DFT results

rhombohedral La-Ni-Al compound La₃Ni₈Al (R3m, rhombohedral) | r²SCAN (remark: elastically unstable) | density 8.27 g/cm³
monoclinic CaSnVO₅ (calcium tin vanadium oxide) (C2/c, monoclinic) | r2SCAN+U | density 4.60 g/cm³
cubic Ba₂CrUO₆ (barium chromium uranium oxide) (Fm3̄m, cubic) | r2SCAN+U | density 7.61 g/cm³
tetragonal BaNi₆P₂ (barium nickel phosphide) (P4/mmm, tetragonal) | r²SCAN | density 6.86 g/cm³
triclinic C₁₃H₁₅NO₄ (P1̄, triclinic) | r2SCAN+rVV10 | density 1.43 g/cm³
triclinic NiV₁₁O₁₈ (nickel vanadium oxide) (P1, triclinic) | r2SCAN+U | density 4.98 g/cm³
tetragonal SrCrO3 (P4/mmm) | r2SCAN+U (remark: elastically unstable) | density 5.59 g/cm³
monoclinic Ag₂Zn(CO₃)₂ (C2/m, monoclinic) | r²SCAN | density 5.44 g/cm³
orthorhombic Ba₂SnTeSe₅ (Cmc2₁, orthorhombic) | r2SCAN+rVV10 | density 5.43 g/cm³
tetragonal Ca₂YTaO₆ (calcium yttrium tantalum oxide) (I4/m, tetragonal) | r²SCAN | density 5.53 g/cm³
tetragonal dihafnium nitride (P4₂/mnm, tetragonal) | r²SCAN (remark: elastically unstable) | density 13.4 g/cm³
orthorhombic silver niobate (Cmcm, orthorhombic) | r²SCAN | density 6.82 g/cm³ [experiment: AgNbO3 (perovskite type): density 6.782 g/cm³ (X-ray cell volume)]
orthorhombic Sr-Ag-Sn compound SrAgSn₂ (Cmcm, orthorhombic) | r²SCAN | density 6.44 g/cm³
monoclinic SnNbF₆ (tin niobium fluoride) (C2/m, monoclinic) | r²SCAN | density 3.57 g/cm³
tetragonal La-Pd-Pt-Ga compound La₂Pd₃PtGa₄ (P4̄m2, tetragonal) | r²SCAN (remark: elastically unstable) | density 9.09 g/cm³
Pb2GeF8 (C2/m) | r²SCAN (remark: elastically unstable) | density 6.19 g/cm³
tetragonal V-Mn-Al compound V₃Mn₂Al (P4mm, tetragonal) | r²SCAN | density 5.94 g/cm³
Sr2Pd3AlSn4 (P-4m2) | r²SCAN | density 7.05 g/cm³
tetragonal Sr₂Ni₃RhSb₄ (strontium nickel rhodium antimonide) (P4̄m2, tetragonal) | r²SCAN | density 7.44 g/cm³
tetragonal Sc-Hf-Rh compound ScHf₄Rh₅ (P4/mmm, tetragonal) | r²SCAN (remark: elastically unstable) | density 12.3 g/cm³
triclinic C₁₂H₇ClFN₃ (P1̄, triclinic) | r2SCAN+rVV10 | density 1.65 g/cm³
Ag2TiF6 (P-31m) | r²SCAN (remark: elastically unstable) | density 4.83 g/cm³
tetragonal bismuth dioxide (P4₂/mnm, tetragonal) | r²SCAN | density 8.70 g/cm³
tetragonal Sr-Ca-Pd-In compound Sr₂CaPd₄In₃ (P4̄m2, tetragonal) | r²SCAN | density 6.69 g/cm³
Y7Ga3N2 (Cmmm) | r²SCAN (remark: elastically unstable) | density 5.44 g/cm³
orthorhombic barium tungstate (Cmcm, orthorhombic) | r²SCAN | density 7.53 g/cm³ [experiment: BaWO4 (tetragonal, I41/a): density 6.4 g/cm³]
Ba2BiSbSe5 (Cmc21) | r2SCAN+rVV10 | density 5.95 g/cm³
Rb3Er(PO4)2 (P-3m1) | r²SCAN | density 4.54 g/cm³
filled skutterudite CaFe₄P₁₂ | r²SCAN | density 4.48 g/cm³
monoclinic Ba₃BiRuIrO₉ (Cc, monoclinic) | r²SCAN | density 7.78 g/cm³
rhombohedral ScWN₃ (scandium tungsten nitride) (R3c, rhombohedral) | r²SCAN (remark: elastically unstable) | density 7.78 g/cm³
monoclinic K₂MoO₃(C₂O₄)·H₂O (P2₁/c, monoclinic) | r2SCAN+U+rVV10 | density 2.72 g/cm³